According to r2SCAN+rVV10, H<sub>2</sub>O<sub>2</sub>/Al(111), clean surface (coverage 0.91 per nm², reacted: split into OH2 (on Al) and O (on Al), 1 O-O and 1 O-H bonds opened and 1 O-H bond formed) has a nonlocal dispersion contribution to the adsorption energy of -0.15 eV.